one In atom on substrate-free graphene with a V_6 hole (one C6 ring removed) and one H attached to each of its 6 rim atoms, at its final position after adsorption by r2SCAN+rVV10 => In Bader charge 0.51 e, μ_In (Hirshfeld) 0.26 μB, net magnetic moment (spin) 1 μB, nearest-neighbour In–C distance 2.71 Å